Ba4SiCl4(110) surface [C2/m], 13.2 Å film; PET-MAD-S 1.6+D3(BJ) (machine-learned potential); surface energy: 0.58 J/m²
Mg2Pt9Ag [P4/mmm], Zn substituting for Mg, 1 in 4; PBEsol; substitution energy: 1.00 eV
FeCo2Ni5 [Cmmm]; MEAM (force field); bulk modulus: 196 GPa
TiTaIn2 [P4/mmm]; PBEsol; density of states within about 0.2 eV of the Fermi level: 0.593 states/eV per atom; mean Fermi velocity: 3.818 10⁵ m/s; shear modulus (Hill average): 60.52 GPa; Young's modulus (Hill average): 157.3 GPa; elastic constant C11: 254.3 GPa; elastic constant C12: 51.97 GPa
NbIr(001) surface [P21/m], 14.6 Å film; PBEsol+DMFT; calculated band gap: 0.00 eV; vs measured: bulk NbIr (phase not stated): band gap = 0 eV (a metal, no gap)
BaPd5 [P6/mmm]; r²SCAN+SOC; density of states within about 0.4 eV of the Fermi level: 0.835 states/eV per atom
Fe6PdNi5 [Cmmm]; PBEsol; density of states within about 0.4 eV of the Fermi level: 0.820 states/eV per atom; spin polarisation near the Fermi level: -29.04 %; largest spin moment on one atom: 2.692 μB
HfZrTiS6 [P3m1], S-site Sb (Sb_S) (site 6 of 6), 1 in 24; r²SCAN+rVV10 (remark: doubtful: the moment doesn't fit the electron count, so bands are partly filled on this k-mesh); net spin moment of the cell: 0.556 μB; largest spin moment on one atom: 0.142 μB
Bi2Sb4STe8 [Cm]; SCAN+rVV10 (remark: doubtful: it includes the strain energy of another functional's geometry); formation energy: -0.13 eV per atom
TaWMoP3 [Pmm2], neutral Ta vacancy (site 2 of 2), 48-atom cell; r²SCAN+SOC; density of states within about 0.4 eV of the Fermi level: 0.369 states/eV per atom
NaIn2BiI6 [R3], neutral Na-on-In antisite (site 1 of 2), 30-atom cell, from the pure elements; r2SCAN; formation energy: -1.82 eV
GaAl2N3, (010) slab, about 14 Å thick ({110} on the underlying cubic axes), with In for the outermost Al; vdW-DF3-opt1; calculated smallest direct gap: 1.418 eV
PdAu2Zn6(100) surface [C2/m], 8.3 Å film; HSE06 (remark: doubtful); density of states within about 0.2 eV of the Fermi level: 0.296 states/eV per atom
LiBaP [P-6m2], Ba-site Sc (Sc_Ba), 1 in 8; HSE06 (remark: doubtful: it includes the strain energy of another functional's geometry); substitution energy: 1.79 eV
MgCd3S3Se [P3m1]; mTASK; calculated smallest direct gap: 2.910 eV
LaPdGa2Si [Imm2]; v2-sregTM; density of states within about 0.2 eV of the Fermi level: 0.258 states/eV per atom
La2CuSbS5 [Ima2], Sb-site P (P_Sb), 1 in 4; r2SCAN; lattice constant a: 13.26 Å; lattice constant b: 7.599 Å; lattice constant c: 7.727 Å; mean distance from the doped site to its 4 nearest neighbours: 2.411 Å; change in volume per atom: -0.158 %
Cd2Hg2SSe3 [Amm2]; HSE06; electron effective mass: 0.07 electron masses
VSe2H [R3m]; PET-OMAD-S+D3(BJ) (machine-learned potential) (remark: without LO-TO splitting); highest zone-center phonon: 1231 cm⁻¹
BaCrP2O7 [P-1], neutral vacant O site (Va_O) (site 3 of 7), 44-atom cell; HSE06; mean outward shift of the defect site's first shell of neighbours: -0.152 Å; largest shift of a host atom: 0.157 Å
MgV2O6 [C2/m], H substituting for O (2-fold site), 1 in 36; r2SCAN (remark: doubtful: it includes the strain energy of another functional's geometry); substitution energy: 3.74 eV
La6Co2Pd(11-20) surface [P-31m], 13.9 Å film; r2SCAN; surface energy: 0.80 J/m²
AlIn7 [P-6m2]; HSE06 (remark: doubtful: it includes the strain energy of another functional's geometry); energy of mixing from Al and In in the P63/mmc structure: 62.02 meV/atom
Ge3Si13 [P1], Ge-site Al (Al_Ge) (site 1 of 2), 1 in 6; r2SCAN; lattice constant a: 5.493 Å; lattice constant b: 6.727 Å; lattice constant c: 10.26 Å; mean distance from the doped site to its 4 nearest neighbours: 2.433 Å; change in volume per atom: 0.525 %
LaRhGe2 [Cmcm], neutral Rh vacancy, 32-atom cell, from the pure elements; r²SCAN+rVV10 (remark: doubtful: it includes the strain energy of another functional's geometry); formation energy: 2.08 eV
Ba2UCu2S5 [C2/m], neutral Cu-on-S antisite (Cu_S) (site 1 of 3), 30-atom cell; HISS (remark: doubtful: the moment doesn't fit the electron count, so bands are partly filled on this k-mesh); calculated widest gap near the Fermi level: 1.256 eV; calculated gap between filled and empty levels: 0.000 eV; net spin moment of the cell: 6.5 μB; largest spin moment on one atom: 1.967 μB
SrCaF2 [R-3m], O substituting for F, 25% O; vdW-DF-cx (remark: doubtful: the average over energy may be far from the value at the Fermi level itself, and can even change the other way); density of states within about 0.4 eV of the Fermi level: 0.262 states/eV per atom
AlVO4 [Pnc2], O-site N (N_O) (next to 2 Al and 1 V), 1 in 16; HSE06; substitution energy: 4.78 eV
Hg5ZnTe6 [P3m1], In substituting for Hg (site 3 of 5), 1 in 15; r2SCAN; calculated gap between filled and empty levels: 0.000 eV
Cs2K2CdP2(11-20) surface [R-3m], 8.6 Å film; PBEsol; ionization energy: 2.69 eV
Sc2Co3Al(10-10) surface [P63/mmc], 8.7 Å film; PBEsol (remark: doubtful: the cells may be in different spin or electronic states, so their differences needn't come from the stated change); density of states within about 0.2 eV of the Fermi level: 1.215 states/eV per atom; spin polarisation near the Fermi level: -17.42 %
VMoSi [P-62m]; PET-OMat-S (machine-learned potential) (remark: without LO-TO splitting); highest zone-center phonon: 481 cm⁻¹